Compound  Space group  Theory  B0 [GPa]
Ni2TiB4  Immm, no. 71  DFT (r2SCAN)  264
Pd4ZrCa3  P4/mmm, no. 123  DFT (r2SCAN)  72
GaBa4SbO8  Cmmm, no. 65  DFT (r2SCAN)  100
Ba4InO2  Ima2  r2SCAN+rVV10  27
Ga9Rh2  P21/c, no. 14  DFT (r2SCAN)  99
AlPd2Hf2Sb  I-42d, no. 122  DFT (r2SCAN)  134
CuRu3Y4  P4/mmm, no. 123  DFT (r2SCAN)  108
Sr3N2  R-3, no. 148  DFT (r2SCAN)  47
ScZrPt6  P4/mmm  DFT (r2SCAN)  230
SrSc2Se4  Pnma  r2SCAN+rVV10  65
perovskite-type Rh3GdB  -  DFT (r2SCAN)  192
BaCrAs2O8  C2/m, no. 12  r2SCAN+U  65
PdAu8  I4/mmm  DFT (r2SCAN)  159
Fe5Nb2GeB2  P4/mbm, no. 127  DFT (r2SCAN)  196
Ti5Al2  C2/m  DFT (r2SCAN)  111
InSiTe  R-3m, no. 166  r2SCAN+rVV10  32